First-principles data

Within PBE, As substituting for Si (6-fold site) in PdNiSi2 (P21/m) (1 in 16) is found to have a lattice constant a of 5.403 Å, a lattice constant b of 3.461 Å, a lattice constant c of 5.916 Å, a mean distance from the doped site to its 6 nearest neighbours of 2.479 Å and a change in volume per atom of 1.032 %.
Bi substituting for Se in TaWS2Se2 (P-6m2) (1 in 8) was studied in optB88-vdW (remark: doubtful: the cells may differ in a second way, such as a distortion that only some of them made, so their differences needn't come from the stated change), where its density of states within about 0.4 eV of the Fermi level equals 0.461 states/eV per atom.